Computed values

At the r2SCAN+rVV10 level, an Er-on-Ge substitution in Ge4SeS3 (space group P-1, #2) (an ordered alloy, on the 2i site with 3 S neighbours at a mean 2.44 Å) shows a nearest-neighbour Er–S distance, charge state +1 of 2.71 Å and a magnitude of the Er displacement from its lattice site for defect charge +1 of 0.45 Å.